DFT results

Crystal	Symmetry	Case	Theory	Result
B2 PdCa (1 0 0) surface	-	Ca termination above Pd and, on the other side, Pd termination above Ca	r²SCAN	mean E_surf 1.33 J/m2; directionally averaged mean tensile surface stress f -0.8 N/m
CuIn2AsS2	I-4m2	(101) surface, ending in As over In and, on the other side, ending in Cu over S	r²SCAN	mean E_surf 0.57 J/m2; directionally averaged mean tensile surface stress f 0.2 N/m
AgIrY2C (0 0 1) surface	P4/mmm	IrAg termination above Y2C and, on the other side, Y2C termination above IrAg	r²SCAN	mean E_surf 2.08 J/m2; directionally averaged mean tensile surface stress f 1.1 N/m
Zn3Cu6As4S12 (11-20) surface	R3	CuS termination above CuS and S and, on the other side, S termination above Cu and ZnS	r²SCAN	mean E_surf 0.45 J/m2; bulk CBM minus lowest unoccupied surface-state energy 0.73 eV; directionally averaged mean tensile surface stress f 0.3 N/m
MgHf3N4	Pm-3m	(210) surface, ending in half a plane of Hf2N2 over MgHfN2	r²SCAN	mean E_surf 2.52 J/m2; directionally averaged mean tensile surface stress f 2.0 N/m
Ir5VSc2B2 (1 0 0) surface	P4/mbm	Sc termination above Ir and, on the other side, B termination above Ir	r²SCAN	mean E_surf 2.58 J/m2; directionally averaged mean tensile surface stress f 3.1 N/m
Sc9Ga3O2	P-3m1	(10-10) surface, ending in ScGa over 2 Sc and, on the other side, ending in 2 Sc over ScGaO, 2 Sc and ScGaO	r²SCAN	mean E_surf 1.45 J/m2; directionally averaged mean tensile surface stress f 1.2 N/m
ErRh2Si2	I4/mmm	(001) surface, ending in Er over Si and, on the other side, ending in Si over 2 Rh	r²SCAN	mean E_surf 1.72 J/m2; directionally averaged mean tensile surface stress f -0.2 N/m
Ir3YB2 (10-10) surface	P6/mmm	B termination above 2 Ir and, on the other side, YIr termination above B	r²SCAN	mean E_surf 2.33 J/m2; directionally averaged mean tensile surface stress f 1.4 N/m
hexagonal SnMn3 (10-10) surface	-	MnSn termination above 2 Mn	r²SCAN	mean E_surf 1.04 J/m2; directionally averaged mean tensile surface stress f 0.7 N/m
C12H24MgO2 (0 0 1) surface	P-1	H2C termination above 3 H and, on the other side, H termination above H, H2C, 3 H, C, H, H2C, H, C, H2C, C, O, MgO, HC, H2C2 and 2 H	r2SCAN+rVV10	mean E_surf 0.21 J/m2; directionally averaged mean tensile surface stress f 0.0 N/m
Al15AuCu4La5 (0 0 1) surface	I4mm	La termination above Al, 2 Al, Cu, La, Al, 2 Al, Cu, La, Al, 2 Al, Cu, La, Al, 2 Al and Cu and, on the other side, Au termination above 2 Al	r²SCAN	mean E_surf 1.50 J/m2; directionally averaged mean tensile surface stress f 0.5 N/m